Task: estimate the HISS result for F_O in ordered Hf0.5Zr0.5O2 in Pc, No. 7 (on the O site with 1 Hf + 2 Zr neighbours at a mean 2.11 Å, net spin 1 μB at charge 0 and 0 μB at charge -1).
Answer: mass-weighted displacement ΔQ between the charge states (0/-1) 4.71 amu^½ Å and largest displacement of an atom between the charge states (0/-1) 0.48 Å

Q: What does r2SCAN with half a core hole give for an O atom (neighbours Ga at 1.85 Å (which has 5 O), Ga at 1.87 Å (4 O), In at 2.27 Å (6 O)) in amorphous indium gallium zinc oxide with an atomic ratio of In:Ga:Zn = 1:4:1 (defect-free, quenched sample 3, 1 eV broadening, energy scale calibrated to ZnO's measured peak) (remark: not checked against measurements; a learned potential made the glass)?
A: The peak cross-section of the O K-edge absorption (the only peak) is 0.99 Mb.

Task: estimate the transition-state theory on r2SCAN+rVV10 result for the reaction B-O + HCl → B-Cl + H-O of one molecule with one B-O bond in Si30B8O72 model of borosilicate glass with four B for every 15 Si (at one 1.37 Å bond picked for a low product, with the attacked B bonded to 3 O, and the leaving O to 2 B at an angle of 130° to the bond) (remark: not checked against measurements; the glass is a bond-switching model; no tunnelling or back reaction).
Answer: log10 of the prefactor in s⁻¹ (including the zero-point term, 900 °C) 11.6

Q: What does HSE06 give for Co_Sc in cubic Sc2O3 (on the 8a site with 6 O neighbours at a mean 2.12 Å)?
A: The distance from the Co atom to its nearest neighbour, O (charge 0) is 2.05 Å, the displacement of the Co atom from the lattice site (charge 0) is 0.00 Å, the distance from the Co atom to its nearest neighbour, O (charge -1) is 2.16 Å, the displacement of the Co atom from the lattice site (charge -1) is 0.00 Å, the distance from the Co atom to its nearest neighbour, O (charge -2) is 2.27 Å and the displacement of the Co atom from the lattice site (charge -2) is 0.01 Å.

Task: estimate the HSE06-D3(BJ) on r2SCAN+rVV10 geometries result for monolayer MgBr2 on monolayer SnSe2 in antiparallel AbC AcB stacking (sites lettered from the bottom, anions in capitals, strained to a common lattice) (remark: not checked against measurements).
Answer: electrostatic potential step (vacuum above minus below) 97.0 mV

Q: What does HSE06 give for a Ga dangling bond with three N back-bonds plus an added H atom near the interface between Si3N4 and the polar faces of GaN (0.6 Å into the GaN from interface 1, the Ga face, (0001), of GaN against Si3N4) (remark: one site in one model; the defect moves or rebonds away from this site; a lower structure may be missing; not checked against measurements)?
A: The binding energy (positive if bound) relative to a free H atom (Fermi level at the CBM of GaN) is 2.49 eV.

Q: What does rev-vdW-DF2 give for an ordered monolayer of the carboxylic acid C9H18O2 (R-COOH → RCOO* + ½ H2, R = octyl) on clean Ir(111) (5.24 molecules per nm², 1 per cell) (remark: this kind of calculation missed its lab check; such changes were mostly too negative)?
A: The change in work function on coating is -2.29 eV.

Task: estimate the r²SCAN result for a Zn atom (bonded to 4 O at 1.90 to 2.07 Å) in amorphous In-Ga-Zn oxide (In:Ga:Zn = 1:1:2) (defect-free, quenched sample 8) (remark: such values missed their lab check; a learned potential made the glass).
Answer: quadrupole coupling C_Q of ⁶⁷Zn 23.5 MHz and field-gradient asymmetry η 0.81

Task: estimate the r²SCAN result for an ordered alloy with manganese at a site fraction x = 1/8 on the titanium sublattice of TiN in Fm-3m, No. 225 (neutral Ti7MnN8 cell of symmetry Fm-3m, in tension along [100], other stresses relaxed).
Answer: shortest Mn-N distance (among the unstrained crystal's neighbours, at the highest stress) 2.09 Å, longest Mn-N distance (among the unstrained crystal's neighbours, at the highest stress) 2.59 Å, shortest Ti-N distance (among the unstrained crystal's neighbours, at the highest stress) 2.05 Å and longest Ti-N distance (among the unstrained crystal's neighbours, at the highest stress) 2.44 Å

Q: What does G0W0@r2SCAN + r2SCAN relaxation energies give for Pd_i in YAG (Al5Y3O12) (remark: a lower state may be missing; less sure for a partly filled d or f shell; an unsure finite-size correction; the host's gap may be too narrow; not converged with the cell's size; not checked against measurements)?
A: The transition level above valence band (+3/+2) is 1.14 eV.

Q: What does PBEsol on HSE06 geometries give for Be_C in 4H-SiC (4H polytype, charge +1, spin 3/2, on the quasi-cubic site of C, about C3v symmetry, nucleus: Si with 4 C at 1.87 to 1.90 Å, 4.76 Å from the atom with the most spin, mean of 3 alike) (remark: this charge is never the stable one; the isotropic part lacks core polarization)?
A: The isotropic ²⁹Si hyperfine coupling a is -4.82 MHz and the axial ²⁹Si hyperfine coupling b (A∥ = a + 2b) is -1.13 MHz.

Q: What does r2SCAN-D4//ωB97X-D3(BJ) give for the gas-phase ligand exchange Ru(MeCp)2 + AlCl3 → Ru(MeCp)Cl + Al(MeCp)Cl2 (remark: not checked against measurements)?
A: The reaction enthalpy at 298 K is 229.8 kJ/mol.

Task: estimate the optB86b-vdW on r2SCAN geometries result for Cd_i in Ti2CN in I4_1/amd, No. 141 (an ordered alloy) (remark: not checked against measurements; it pushes an atom of N off its site).
Answer: solution energy (against bulk Cd) 11.56 eV

Q: What does HSE06 give for Mn on Zr's site in monoclinic ZrO2 in P21/c (charge +2, spin 1/2, about C1 symmetry, nucleus: Zr with 7 O at 2.03 to 2.33 Å, 3.94 Å from the atom with the most spin) (remark: not checked against measurements; the ground state is unsure; may be spin-contaminated)?
A: The quadrupole coupling eQVzz/h of ⁹¹Zr is -47.4 MHz and the field-gradient asymmetry η is 0.24.

Q: What does rev-vdW-DF2 give for AlH(CH3)2_ad on the NiAl(110) facet terminated by both Al and Ni and already bearing CH3 at a surface density of 5.3 nm⁻² (0.94 nm² cell) (remark: this method missed its lab check on clean surfaces)?
A: The adsorption energy (negative if bound) is -1.96 eV and the change in adsorption energy from the clean surface (positive if weaker) is -0.17 eV.

Q: What does RPBE//rev-vdW-DF2 give for HCOOH(ads) → CHOH(ads) + O(ads) on Ru(10-15) at a PhEt precoverage of 1.8 nm⁻² (1.69 nm² cell, PhEt: ethylbenzene) (remark: an adsorbed state may be short-lived)?
A: The activation barrier from the adsorbed reactant is 0.91 eV.

Task: estimate the RPBE ΔSCF on r2SCAN+rVV10 geometries result for a Si atom (bonded to 3 O and C) of intact adsorbed Si(nPr)(OMe)3 on clean Mo(110) (coverage 0.65 per nm²) (remark: its lab check passed, but had no case like this; at best metastable, as a reacted form is lower).
Answer: core-level Si 2p3/2 binding energy (from the Fermi level, calibrated to one measured line) 103.14 eV

Q: What does r²SCAN give for Ga_Si in RuSi in Pm-3m, No. 221?
A: The Bader charge of Ga is 0.67 e, the magnetic moment of Ga is 0 μB, the relaxation volume is 1.4 Å³, the shortest Ga-Ru distance is 2.57 Å and the shortest Ga-Si distance is 2.91 Å.

Q: What does HSE06 on r2SCAN geometries give for a Ga atom (bonded to 4 O at 1.82 to 1.88 Å) in a-GaZnO (Ga:Zn = 2:1) (defect-free, quenched sample 7) (remark: such values missed their lab check; a learned potential made the glass)?
A: The quadrupole coupling C_Q of ⁷¹Ga is 14.1 MHz.

Task: estimate the harmonic transition-state theory on rev-vdW-DF2 result for the reaction RuHF4* + H* → RuF4* + H2* on Al/Ru-terminated RuAl(110) (remark: this method missed its lab check on barriers; only an estimate, as no saddle converged).
Answer: log10 of the forward rate constant in s⁻¹ (200 °C, per site at unit coverages) -0.3, log10 of the forward rate constant in s⁻¹ (300 °C, per site at unit coverages) 2.1, log10 of the forward rate constant in s⁻¹ (400 °C, per site at unit coverages) 3.9 and log10 of the backward rate constant in s⁻¹ (300 °C, per site at unit coverages) -0.2

Task: estimate the HSE06 result for the Zr_Al–Si_Al complex in 2H-AlN (in its lowest form at each charge) (remark: not checked against measurements).
Answer: relaxation volume (charge +1, Fermi level at the valence band top) 5.9 Å³, relaxation volume (charge +1, Fermi level at the conduction band bottom) 12.9 Å³, slope of the formation energy with tensile biaxial strain in the (001) plane (charge +1, Fermi level at the valence band top) -101 meV/%, slope of the formation energy with tensile strain under uniaxial stress along [100] (charge +1, Fermi level at the valence band top, minimum over orientations) -66 meV/% and slope of the formation energy with tensile strain under uniaxial stress along [100] (charge +1, Fermi level at the valence band top, maximum over orientations) -8 meV/%

Task: estimate the r²SCAN result for Au_Ti in rutile (TiO2) (net spin 0 μB at charge +1 and 1 μB at charge 0) (remark: one charge is never the lowest (negative U); depends on the cell's size; a lower state was found; such energies were too low in their lab check).
Answer: vertical emission energy if radiative (electron capture at charge +1) 0.23 eV and vertical photoionization energy (electron release from charge 0) 1.92 eV

Q: What does HSE06 give for wurtzite-type GaN with beryllium substituted on 4.17% and germanium on 4.17% of the cation sites (stress-free, one quasi-random Ga44Be2Ge2N48 cell, single domain) (remark: the same calculation in r2SCAN+rVV10 missed its lab check)?
A: The piezoelectric constant d33 is 2.4 pm/V, the piezoelectric constant d31 is -1.2 pm/V, the piezoelectric constant d15 is -2.6 pm/V and the piezoelectric constant d33,f of a clamped film (along c) is 1.81 pm/V.

Q: What does r2SCAN molecular dynamics give for one impact of a neutral 35 eV Ar atom on clean Cu(111) (incident along the normal, aimed at a point 0.1 Å from the middle of the widest gap between the top atoms, on a line that passes 1.36 Å from Cu at the top and 1.47 Å from Cu at the top, slab at 0 K) (remark: one trajectory, not a mean)?
A: The greatest depth of the Ar (below the host's highest atom, negative above it) is 0.87 Å, the closest approach of the projectile to any Cu atom is 1.58 Å and the greatest recoil energy of any of the slab's Cu atoms is 6.81 eV.

Q: What does r2SCAN molecular dynamics give for one impact of a neutral 50 eV Ar atom on α-SiO2(0001) (quartz) with 9.7 geminal Si–OH per nm² (incident along the normal, aimed at a point 0.1 Å from the highest Si atom, on a line that passes 1.36 Å from O at the top and 1.42 Å from O 0.2 Å below the top, slab at 0 K, depths below the host's highest atom, negative above it) (remark: the total energy wasn't well conserved; one trajectory, not a mean)?
A: The kinetic energy of the projectile (at 0.8 fs) is 50.01 eV, the kinetic energy of the projectile (at 5 fs) is 49.78 eV, the kinetic energy of the projectile (at 9.2 fs) is 48.06 eV, the kinetic energy of the projectile (at 13.5 fs) is 40.78 eV, the kinetic energy of the projectile (at 19 fs) is 19.92 eV and the kinetic energy of the projectile (at 21.1 fs) is 9.45 eV.

Q: What does r2SCAN+rVV10 give for an isolated Ni adatom on Rh(111) under 1.5% biaxial compressive strain (remark: not checked against measurements; functionals disagree on its spin; the slab's magnetism may be an artefact)?
A: The hopping diffusion barrier in the easiest direction is 0.185 eV.

Q: What does r²SCAN give for the C_i–B_C complex in cubic diamond (C) (in its lowest form at each charge)?
A: The transition level above valence band (+1/0) is 0.63 eV, the pressure coefficient of the transition level's height above the valence band (+1/0) is 3 meV/GPa and the pressure coefficient of the transition level's depth below the conduction band (+1/0) is 2 meV/GPa.

Q: What does r²SCAN give for β-Ga2O3 (C2/m) with Ti on 1.67% of the Ga sites (6.3×10²⁰ cm⁻³) (periodic array of neutral dopants, site beside 6 O, at the undoped r2SCAN lattice, no spin-orbit coupling) (remark: not checked against measurements; dopant states pin the Fermi level, so the carrier count is an estimate)?
A: The dopant scattering potential for electrons (rms matrix element times cell volume, between states 0.56 Å⁻¹ apart and 0.92 eV from the band edge) is 34 eV Å³.

Task: estimate the RPBE//r2SCAN+rVV10 result for the etch step (*N)2(*NH)Si(CF3) + HCl(g) → (*N)2(*NH)SiCl + CHF3(g) (HCl replacing CF3) on β-Si3N4(0001) with surface group densities of 6.0 nm⁻² for NH2 and 6.0 nm⁻² for NH (1.50 nm² cell) (remark: not checked against measurements; a proton is already shared or passed in the adsorbed state).
Answer: adsorption energy before reaction (negative if bound) -0.44 eV

Task: estimate the ωB97M-V/SMD//B3LYP-D4 result for the rupture of the Si–Si bond in Si(SiH3)3-SiH3 (a cluster representing silicon) by hydrolysis in aqueous medium with NH3 as promoter (3 further explicit waters, etchant at 1 mol/L, associative path) (remark: this method missed its lab check).
Answer: Gibbs energy of the reactant complex relative to the separated reactants (25 °C) 30.5 kJ/mol, Gibbs energy of the first transition state relative to the separated reactants (Si-O forms and H transfer, 25 °C) 86.1 kJ/mol, Gibbs energy of the first intermediate relative to the separated reactants (adduct, 25 °C) 77.1 kJ/mol, Gibbs energy of the second transition state relative to the separated reactants (Si-Si breaks, 25 °C) 110.5 kJ/mol, Gibbs energy of the second intermediate relative to the separated reactants (with the bond broken and a new group on the center, 25 °C) 97.2 kJ/mol and Gibbs energy of the product complex relative to the separated reactants (25 °C) -15.4 kJ/mol

Task: estimate the LAK on r2SCAN geometries result for a Ga atom (neighbours O at 1.82, 1.85, 1.85 and 2.00 Å; nearest metal Zn at 2.83 Å; 1.77 Å from the defect) at an O vacancy (charge +2; the missing O was bonded to 1 In, 1 Ga and 1 Zn; nearest metals Ga at 1.8 Å, Zn at 2.1 Å, In at 2.4 Å, Zn at 3.3 Å and In at 3.4 Å) in amorphous indium gallium zinc oxide with an atomic ratio of In:Ga:Zn = 5:1:3 (remark: such values missed their lab check; a learned potential made the glass).
Answer: quadrupole coupling C_Q of ⁷¹Ga 38.5 MHz and field-gradient asymmetry η 0.29

Task: estimate the r²SCAN result for the H_i–Na_Sn complex in tetragonal SnO (charge 0, C1 symmetry, atom: the defect's H, with 1 O and 1 Na as neighbours).
Answer: single-atom (Einstein) wavenumber (stiffest axis, with all other atoms held) 3274 cm-1, single-atom (Einstein) wavenumber (middle axis, with all other atoms held) 906 cm-1 and single-atom (Einstein) wavenumber (softest axis, with all other atoms held) 753 cm-1